Calculated properties

At the r²SCAN+rVV10 level, Pt2Sc3 [P-3m1, No. 164] shows an average DOS within approximately ±0.2 eV of the Fermi level of 0.494 states/eV per atom. At the MGGAC level, Hg substituting for Ag in AgVF6 [R-3] (1 in 4) shows a total spin magnetic moment of the cell of 0.970 μ_B and a highest spin magnetic moment among all atomic sites of 0.402 μ_B. At the WC level, the neutral point defect V_Au in In2AuPd5 [I4/mmm, No. 139] (32-atom cell) shows an average DOS within approximately ±0.4 eV of the Fermi level of 0.579 states/eV per atom. At the BEEF-vdW level, Sb substituting for Zn (site 4 of 5) in CdZn5Te6 [P3m1] (1 in 15) (remark: doubtful: the moment doesn't fit the electron count, so bands are partly filled on this k-mesh) shows a calculated widest gap in the density of states around E_F of 0.877 eV and a calculated E_gap (HOMO-LUMO) of 0.000 eV. According to HISS, the (11-20) surface plane of MoTaZr2C4 [R3m, No. 160] (6.4 Å film) has a WF of 3.54 eV. According to vdW-DF3-opt1, the (001) surface of Ni4Cu4Zn [I4/mmm] (5.3 Å film) has an average DOS within approximately ±0.2 eV of the Fermi level of 1.388 states/eV per atom. At the EV93 level, the (001) surface plane of NiY2N2 [I4/mmm, No. 139] (11.9 Å film) shows a WF of 1.89 eV. When SiO2 (phase not stated) is measured, the mean surface energy is 0.2577 J/m² (powder, filler surface in air, sum of dispersion and polar components, gravimetric wetting measurement). At the SCAN+rVV10 level, the (001) surface plane of alpha-cristobalite SiO2 (8.8 Å film) (remark: doubtful: it includes the strain energy of another functional's geometry) shows a surface energy σ of 2.23 J m-2. At the r²SCAN level, the point defect H_O (next to 2 Zr) in ordered PbZr0.5Ti0.5O3 [Cm, No. 8] (1 in 18) shows a highest spin magnetic moment among all atomic sites of 0.319 μ_B. At the HISS level, the (010) surface plane of SnPbSSe [Cm, No. 8] (8.5 Å film) shows a calculated E_g (direct) of 1.836 eV. At the r²SCAN level, the (100) surface of In2Ga3AsSb4 [Imm2] (6.6 Å film) shows a mean nearest-neighbour distance of 2.642 Å, a film thickness (nucleus to nucleus) of 5.082 Å and a shortest interatomic contact of 2.449 Å. According to HSE, a (101) surface slab of GaZr4Si (about 8 Å thick (on the ordered crystal's own axes), with Al for the outermost Ga) has a WF of 3.49 eV. At the HSE level, the (100) surface plane of TiMgO3 [P-1, No. 2] (10.0 Å film) shows an ionization energy of 6.54 eV. According to SOGGA, the neutral point defect v_Ti (site 6 of 7) in VTi7C2N6 [P1, No. 1] (32-atom cell) has an average DOS within approximately ±0.4 eV of the Fermi level of 0.382 states/eV per atom. At the HSE12 level, the (10-10) surface plane of AlGa2Pd4Sc [R-3m, No. 166] (3.8 Å film) shows an average DOS within approximately ±0.2 eV of the Fermi level of 0.317 states/eV per atom. At the DFT-LDA level, Bi substituting for Mo (site 2 of 2) in VMo2TaS8 [Pmm2] (1 in 4) (remark: doubtful: it includes the strain energy of another functional's geometry) shows a substitutional energy of 5.64 eV.